Calculated properties

| crystal | symmetry | system | method | CO adsorption energy (HSE06) [eV] |
|---|---|---|---|---|
| delafossite CuCoO2 (01-12) surface | - | - | the study of adsorption in HSE06 (starting from r²SCAN's structures) | -0.81 |
| Sm5AgS8 | I-4 | (100) surface | the study of adsorption in HSE06 (starting from PBEsol's structures) | -0.42 |
| delafossite CuRhO2 (01-12) surface | - | - | the study of adsorption in HSE06 (starting from r²SCAN's structures) | -1.67 |
| Cd2P3Cl (1 1 0) surface | C2/c | - | the study of adsorption in HSE06 (starting from r²SCAN+rVV10's structures) | -0.32 |
| AgAl5Se8 (1 1 0) surface | F-43m | - | the study of adsorption in HSE06 (starting from r²SCAN+rVV10's structures) | -0.63 |
| delafossite CuScO2 | R-3m | (01-12) surface | the study of adsorption in HSE06 (starting from r²SCAN's structures) | -0.27 |